Sn2MnSe3S3 (space group Cm) was studied in rVV10, where its VRH shear modulus G equals 17.36 GPa, its polycrystalline Young's modulus (Hill) equals 44.69 GPa, its largest atomic spin magnetic moment equals 2.964 μB and its isotropic Poisson ratio (VRH) equals 0.287.

Within MACE-MPA-0 (machine-learned potential), rhombohedral Zn7Se6Te (space group R3m) is found to have a VRH shear modulus G of 24.20 GPa, a polycrystalline Young's modulus (Hill) of 63.13 GPa, a single-crystal elastic constant C11 of 92.48 GPa, a single-crystal elastic constant C12 of 37.13 GPa, a single-crystal elastic constant C13 of 30.75 GPa and a single-crystal elastic constant C33 of 102.2 GPa.

Pd2Ag (space group I4/mmm) was studied in PET-OMat-S (machine-learned potential), where its VRH shear modulus G equals 45.25 GPa, its polycrystalline Young's modulus (Hill) equals 122.1 GPa, its single-crystal elastic constant C11 equals 213.9 GPa, its single-crystal elastic constant C12 equals 70.39 GPa, its single-crystal elastic constant C13 equals 119.9 GPa and its single-crystal elastic constant C33 equals 168.3 GPa.

monoclinic Y2CoMnCSi2 (space group Cm) was studied in SevenNet-0 (machine-learned potential), where its VRH shear modulus G equals 49.05 GPa, its polycrystalline Young's modulus (Hill) equals 129.6 GPa, its isotropic Poisson ratio (VRH) equals 0.321, its longitudinal wave velocity of the polycrystalline aggregate equals 5.884 km/s, its transverse sound velocity vt of the polycrystalline aggregate equals 3.020 km/s and its θD from elastic constants equals 400.7 K.